Calculated properties

Task: estimate the DFT (r2SCAN) result for interstitially incorporated Sb in amorphous Ni₅₅W₄₅ (relaxed from the largest voids, mean over sites) (remark: a learned potential made the glass).
Answer: QTAIM charge of Sb at the equilibrium position -0.08 e, volume assigned to antimony at rest by Bader partitioning of the charge density 17.6 Å^3, atomic magnetic moment of Sb at a local energy minimum 0 μ_B and d_NN of Sb at its relaxed site 2.44 Å